Simulation summary

## A-La2O3, native O interstitial (O(i)), 0 charge state, on the 6-fold coordinated O site (O–La = 2.73 Å)
r²SCAN results
Bader charge of O (one atom 4.7 Å from the defect's centre): -1.36 e
Bader charge of O (one atom 5.5 Å from the defect's centre): -1.36 e

## an O vacancy with added F near the interface of amorphous Al2O3 on amorphous In3GaZn2O8, 6.7 Å into the amorphous In3GaZn2O8 from interface 2
HSE06 results
remark: one site in one model
net spin moment (charge state +1): 0.00 μB
length of the F atom's shortest bond, to In (charge state +1): 2.119 Å
intrinsic atomic orbital (IAO) charge of the F atom (charge state +1): -0.51 e

## amorphous Si3N4, surface groups: 4.3 NH2/nm² + 4.3 NH/nm², MoCl5 adsorbed on a full inhibitor layer of 1,2-ethanedithiol (bound by ethanedithiol + NH2* → C2H5S2* + NH3; 3.4 per nm²), in-plane cell area 1.16 nm²
transition-state theory on r²SCAN+rVV10 results
remark: not checked against measurements; one patch of a glass that a learned potential made; the reference layer relaxed to a lower form; the slab has a lower form; with estimated vibrations
Arrhenius activation energy of molecular desorption (400 °C): 1.01 eV
log10 of the prefactor of molecular desorption in s⁻¹ (400 °C): 17.7
log10 of the rate constant of molecular desorption in s⁻¹ (250 °C): 8.0
log10 of the rate constant of molecular desorption in s⁻¹ (400 °C): 10.1
log10 of the rate constant of molecular desorption in s⁻¹ (550 °C): 11.5

## diamond cubic Si, F at an interstitial site adjacent to substitutional Au (F(i)–Au(Si)), charge 0, spin 1, about Cs symmetry, nucleus: F with 1 Si at 1.62 Å, part of the defect, 3.01 Å from the atom with the most spin
DD-PBE0 on HSE06 geometries results
remark: the ground state is unsure
isotropic ¹⁹F hyperfine coupling a: -4.82 MHz
axial ¹⁹F hyperfine coupling b (A∥ = a + 2b): -1.29 MHz
net spin on the atom (in its Voronoi cell): 0.023 electrons